Computed values

RPBE//r²SCAN+rVV10 run on TiO2 termination of the clean tetragonal SrTiO3(001) surface, etch step SOCl2(g) → 2 Cl (each on 1 Ti) + SO (on 2 O and 1 Ti) (SOCl2 breaking its S-Cl bond), A = 1.21 nm² per surface cell (remark: not checked against measurements) finished: ΔE_rxn (separated reactants → product) = -1.95 eV
rev-vdW-DF2 run on the reaction CH3CH2I* → CH2CH2I* + H* on Mo(110) precovered with 10.7 CO per nm², 1.12 nm² cell (remark: not checked against measurements) finished: reaction energy E_rxn, non-interacting separate adsorbates = 0.81 eV
optB88-vdW//rev-vdW-DF2 run on reaction cyclo[CH2CHCHCHCHCH]* → C6H6* + H* on Mo/Si-terminated tetragonal MoSi2(110) (remark: not checked against measurements) finished: reaction energy E_rxn, non-interacting separate adsorbates = -0.01 eV
optB88-vdW//rev-vdW-DF2 run on reaction Sc(cyclo[C(CH2)CHCHCHCH])(MeCp)* → Sc(MeCp)* + cyclo[C(CH2)CHCHCHCH]* on Sc/Si-terminated ScSi(010) (axes c < a < b) (remark: this method puts whole depositions too far uphill) finished: reaction energy E_rxn, non-interacting separate adsorbates = 0.79 eV
RPBE//rev-vdW-DF2 run on the reaction Al(CH3)Cl* → Al(CH3)* + Cl* on Al-terminated Ni2Al3(10-11) (remark: this method puts whole depositions too far uphill) finished: reaction energy E_rxn, non-interacting separate adsorbates = -0.53 eV
RPBE//r²SCAN+rVV10 run on Pd(111) with its terrace covered by 1.0 F per nm², etch step *PdF + *F → PdF2(g) (the Pd is an adatom, and takes F from the terrace), A = 1.05 nm² per surface cell (remark: not checked against measurements; its electronic state is in doubt) finished: ΔE_r for forming the adsorbed products, before they desorb = -0.82 eV
rev-vdW-DF2 run on elementary step cyclo[C(C(CH2)(CH3))CHCHC(CH3)(O)CHCH]* + O* -> cyclo[C(C(CH)(CH3))CHCHC(CH3)(O)CHCH]* + OH* on the Ru(10-11) surface (remark: not checked against measurements) finished: reaction energy E_rxn, non-interacting separate adsorbates = 0.36 eV
rev-vdW-DF2 on r²SCAN+rVV10 geometries run on Si32C16O48H32 model of organosilicate glass (SiCOH) in which one bridge in four is CH2, reaction Si-O + CH3OH → Si-OCH3 + H-O of one molecule with one Si-O bond, lowest among the bonds of this kind examined (remark: the same calculation in r2SCAN+rVV10 missed its lab check on reaction energies; the glass is a bond-switching model) finished: energy change on reaction, starting from the free gas and the gas-free glass (negative when favoured) = -0.22 eV